Simulation summary

Zr8N3O2 in C2/m, (110) surface, 11.0 Å film; MS-B86bl; density of states within about 0.2 eV of the Fermi level 0.596 states/eV per atom
orthorhombic La5Sn2Ge(010) slab in #55, thickness t = 6.3 Å; vdW-DF2 (remark: doubtful: it includes the strain energy of another functional's geometry); surface energy 0.9 J/m2
MgHN in Ama2, (110) surface, 3.5 Å film; mBEEF; calculated band gap 2.5 eV
B2 W0.5Mo0.5, V_W (q = 0), supercell of 32 atoms; revTPSS; density of states within about 0.4 eV of the Fermi level 0.557 states/eV per atom
β-TaNO in P21/c, Co substituting for Ta, 1 in 8; r²SCAN; substitution energy 8.3 eV
Ca3Mg4Y2, (0001) surface slab, thickness: approx. 10 Å, indexing: ordered cell; PBEsol; calculated band gap 0.0 eV
orthorhombic MoPt2(110) slab in #71, thickness t = 13.5 Å; r2SCAN+SOC (remark: doubtful: it includes the strain energy of another functional's geometry); surface energy 2.1 J/m2
rhombohedral In2Ga2STe3(11-20) slab in #160, thickness t = 8.3 Å; r²SCAN; surface energy 0.1 J/m2
TiTa2Ru4Al, (110) surface slab, ~9 Å thick, outermost Al replaced by Ir; HISS; work function 4.9 eV
cubic CrIr3 in #221; PBEsol+DMFT; largest lasting moment of a d shell in the paramagnet 1.083 μB; largest instantaneous moment of a d shell 2.305 μB
trigonal Zr12ON3 in #149; MACE-MPA-0 (machine-learned potential); transverse speed of sound in a polycrystal 2.759 km/s; elastic Debye temperature 349.8 K
corundum-type Ti2O3, Fe_Ti, 1 out of 16; r²SCAN; density of states within about 0.4 eV of the Fermi level 0.491 states/eV per atom; spin polarisation near the Fermi level -12.87 %; net spin moment of the cell 3.784 μB; largest spin moment on one atom 3.479 μB